First-principles data

PBEsol gives F diffusion along the Σ5 (310)[001] symmetric tilt grain boundary in fcc Rh (remark: the same calculation in r2SCAN missed its lab check) an energy of the substitutional F above the most stable state of F there of 0.21 eV, an energy of the pair of substitutional F and a vacancy on Rh sites above the most stable state of F there of 1.16 eV and an energy of the interstitial F above the most stable state of F there of 0.00 eV. PBEsol gives F diffusion along the coincidence interface of W(001) with TiN(001) (matched at 8:9 surface cells, rotated by 45°, TiN strained by -0.2% and -0.2%) (remark: the same calculation in r2SCAN missed its lab check; an idealized interface) an energy of the substitutional F above the most stable state of F there of 0.15 eV, an energy of the pair of substitutional F and a vacancy on W sites above the most stable state of F there of 0.92 eV and an energy of the interstitial F above the most stable state of F there of 0.00 eV.